DFT results

formula & theory & remark & ΔE$_{r}$ (each adsorbed species calculated separately) [eV] \\
\hline
the reaction Mo(NO)* → Mo* + NO* on Mo(111) & r²SCAN+rVV10//rev-vdW-DF2 & this method puts whole depositions too far uphill & -0.15 \\